First-principles data

- orthorhombic Be$_{2}$Cd$_{4}$SeTe$_{5}$ (Pmm2): PET-MAD-S 1.6 (machine-learned potential) bulk modulus B$_{0}$ 46 GPa
- WMo2N3 (C2/m): MACE-MPA-0 (machine-learned potential) bulk modulus B$_{0}$ 431 GPa
- NaGaTe₂ (I4/mcm, No. 140): LDA bulk modulus B$_{0}$ 29 GPa
- monoclinic intermetallic Zr$_{2}$V$_{2}$WMo (C2/m): SevenNet-0 (machine-learned potential) bulk modulus B$_{0}$ 169 GPa
- B1 lithium chloride: PBE bulk modulus B$_{0}$ 32 GPa [observed: bulk modulus 29.8 GPa (rocksalt, 298 K, isothermal, from compiled compressibilities)]
- rhombohedral bismuth ruthenium aluminum oxide BiRu$_{2}$AlO$_{6}$ (R3): PET-OMat-S (machine-learned potential) bulk modulus B$_{0}$ 189 GPa
- triclinic TlKAs$_{2}$F$_{12}$ (P$\bar{1}$): PBEsol bulk modulus B$_{0}$ 13 GPa
- monoclinic In$_{2}$GeSiO$_{7}$ (Cm): SevenNet-0 (machine-learned potential) bulk modulus B$_{0}$ 134 GPa